With ωB97M-V//ωB97X-D3(BJ), we obtain for gaseous Y(NHMe)3 (name: tris(methylamido)yttrium) an Y 5s weight in the excess-electron MO of the relaxed anion of 41 %, an Y 4d weight in the excess-electron MO of the relaxed anion of 16 %, an excess-electron MO fraction outside the free atoms' occupied AO shells (optimized anion) of 38 % and a root-mean-square (RMS) radius of the orbital occupied by the extra electron in the geometry-optimized anion of 3.0 Å.